First-principles data

When a film, in (010) orientation, of K2NaGaAs2 (thickness: approx. 7 Å) is calculated with DFT-PBEsol, the E_vac − E_VBM is 2.3 eV.